SevenNet-l3i5 (machine-learned potential) predicts that CsNdO2 (space group R-3m) has a bulk modulus of 71 GPa.
DFT-PBEsol predicts that beta-MoGe₂ (space group No. 139) has a bulk modulus of 180 GPa.
DFT-PBEsol predicts that Zr₂Ge (space group No. 129) has a bulk modulus of 126 GPa.
AM05 predicts that SrS₃ (space group No. 113) has a bulk modulus of 46 GPa.